DFT results

Task: estimate the r2SCAN meta-GGA result for the Sr-Al-Sn compound Sr$_3$Al$_2$Sn$_2$ in Immm, no. 71.
Answer: bulk modulus B$_0$ 39 GPa

Q: What does r²SCAN with HSE06 band edges give for amorphous ZrO$_2$ with a Cd$_3$Ta metal gate (remark: a learned potential made the glass; doubtful)?
A: The Schottky barrier height for holes is 4.04 eV.

Q: What does r²SCAN+rVV10 give for a film of orthorhombic Sr$_2$Nb$_2$O$_7$(010) on B3 BeTe(110)?
A: The work of separation is 1.04 J/m², the shortest interatomic distance across the interface is 1.61 Å and the interfacial dipole shift is -1.67 eV.

Task: estimate the r²SCAN+rVV10 result for the GeI$_2$/HfNBr vdW heterojunction.
Answer: interfacial binding energy (E$_b$) 11.7 meV Å⁻², van der Waals gap 3.63 Å and dipole-induced potential step at the interface 0.0245 eV

Task: estimate the r²SCAN+rVV10 result for a film of hexagonal BN(0001) on cubic GeTe(100).
Answer: work of separation 0.344 J/m², shortest interatomic distance across the interface 3.60 Å and interfacial dipole shift -0.291 eV

Q: What does r²SCAN+rVV10 with HSE06 band edges give for low-BaSi$_2$O$_5$(100) on cubic BaO(100)?
A: The valence band step from BaO to BaSi$_2$O$_5$ is -2.22 eV and the conduction band step from BaO to BaSi$_2$O$_5$ is 1.24 eV.

Task: estimate the r²SCAN+rVV10 result for a film of A15 Cr$_3$Si(110) on skutterudite CoSb$_3$(110) (remark: this method failed a lab check: work of separation).
Answer: work of separation 3.73 J/m²

Q: What does r²SCAN+rVV10 give for a film of tetragonal Cu$_2$HgSiTe$_4$(110) on γ-Sr$_2$GeSe$_4$(100)?
A: The work of separation is 0.567 J/m², the shortest interatomic distance across the interface is 2.28 Å and the interfacial dipole shift is 0.931 eV.

Task: estimate the r²SCAN+rVV10 with HSE06 band edges result for Nb(110) on SrF2(111) (fluorite structure).
Answer: Schottky barrier height for electrons 2.50 eV

Q: What does r²SCAN+rVV10 with HSE06 band edges give for cubic NiAl(111) on top of rhombohedral Al$_2$O$_3$(0001) (remark: this method failed a lab check: a barrier's change between two metals on one substrate)?
A: The Schottky barrier height for electrons is 3.46 eV and the Schottky barrier height for holes is 4.74 eV.

Task: estimate the r²SCAN+rVV10 with HSE06 band edges result for cubic CaF$_2$(111) on tetragonal BaTe$_3$(100).
Answer: valence band step from BaTe$_3$ to CaF$_2$ -4.63 eV and conduction band step from BaTe$_3$ to CaF$_2$ 3.48 eV

Task: estimate the r²SCAN+rVV10 result for Fm-3m TiC(100) on R-3m SrZrN2(10-14) (remark: this method failed a lab check: work of separation).
Answer: work of separation 1.01 J/m²

Task: estimate the r²SCAN+rVV10 result for a film of orthorhombic ScSi(001) on tetragonal Mo$_5$Si$_3$(100).
Answer: work of separation 3.17 J/m², shortest interatomic distance across the interface 2.36 Å and Φ(ScSi) − Φ(Mo$_5$Si$_3$) -0.707 eV

Q: What does r²SCAN+rVV10 with HSE06 band edges give for face-centered cubic Ag(110) on top of tetragonal Ga$_2$AsP(100) [zincblende (110)] (remark: this method failed a lab check: a barrier's change between two metals on one substrate)?
A: The Schottky barrier height for electrons is 1.14 eV and the Schottky barrier height for holes is 0.620 eV.

Task: estimate the r²SCAN+rVV10 with HSE06 band edges result for tetragonal Ba$_2$ZrO$_4$(001) on cubic Si(110), fit 2.
Answer: valence band step from Si to Ba$_2$ZrO$_4$ -2.79 eV and conduction band step from Si to Ba$_2$ZrO$_4$ 0.706 eV

Q: What does r²SCAN+rVV10 give for MoS$_2$ monolayer contacted by Zn(10-10)?
A: The sheet-induced vacuum level shift is 0.318 eV.

Task: estimate the r2SCAN meta-GGA result for La$_3$CS$_2$ in Fddd, no. 70.
Answer: cell volume per atom 24.2 A^3/atom

Q: What does r2SCAN meta-GGA give for LaSi2 on GaSb(110)?
A: The interfacial energy γ is -0.0209 J/m².

Q: What does r²SCAN+rVV10 give for a film of orthorhombic SrZnO$_2$(001) on hexagonal ZnO(0001)A?
A: The work of separation is 2.21 J/m², the shortest interatomic distance across the interface is 1.92 Å and the interfacial dipole shift is 0.117 eV.

Task: estimate the a dielectric-dependent hybrid with spin–orbit coupling result for the Ca$_{0.5}$Pb$_{0.5}$SnO$_3$/KTaO$_3$ heterojunction, coherently strained to (001)-oriented PrScO$_3$.
Answer: valence band step from KTaO$_3$ to Ca$_{0.5}$Pb$_{0.5}$SnO$_3$ 0.639 eV, calculated bandgap of Ca$_{0.5}$Pb$_{0.5}$SnO$_3$ 3.30 eV and calculated bandgap of KTaO$_3$ 3.68 eV

Task: estimate the r²SCAN+rVV10 with HSE06 band edges result for Fm-3m Au(111) on Pnma YAlO3(100) (remark: this method failed a lab check: a barrier's change between two metals on one substrate).
Answer: Schottky barrier height for electrons 3.73 eV and Schottky barrier height for holes 3.62 eV

Q: What does HSE06 with spin–orbit coupling give for the Ge/SiGe (Ge fraction 0.3125) heterojunction, coherently strained to (001)-oriented Ge?
A: The conduction band step from Ge to Si$_{0.6875}$Ge$_{0.3125}$ is -0.518 eV, the valence band step from Si$_{0.6875}$Ge$_{0.3125}$ to Ge is 0.371 eV, the calculated bandgap of Ge is 0.716 eV and the calculated bandgap of Si$_{0.6875}$Ge$_{0.3125}$ is 0.568 eV.

Task: estimate the r²SCAN+rVV10 with HSE06 band edges result for rhombohedral KErTe$_2$(10-14) on cubic Si(110) (remark: 4f levels left out).
Answer: valence band step from Si to KErTe$_2$ -0.657 eV and conduction band step from Si to KErTe$_2$ -0.126 eV

Task: estimate the r²SCAN+rVV10 result for a film of bct In(001) on orthorhombic Mo$_2$C(010).
Answer: work of separation 2.83 J/m², shortest interatomic distance across the interface 2.37 Å and Φ(In) − Φ(Mo$_2$C) -0.261 eV